Simulation summary

compound, space group, method, elastic constant C11 [GPa], elastic constant C12 [GPa], elastic constant C13 [GPa], elastic constant C33 [GPa], elastic constant C44 [GPa]
AlVO4, I41/a, PET-OMAD-S (machine-learned potential), 312.4, 138.2, 70.59, 37.10, 34.33
LiBiO2, R-3m, SevenNet-0 (machine-learned potential), 105.2, 53.70, 26.08, 93.79, 15.05
K2NaBiF6, P4/mmm, PET-MAD-S 1.6 (machine-learned potential), 129.3, 14.64, 11.45, 57.16, -26.73
Cu₂La₂BaO₆, "I4/mmm, No. 139", SevenNet-0 (machine-learned potential), 185.9, 72.72, 78.18, 202.1, -46.92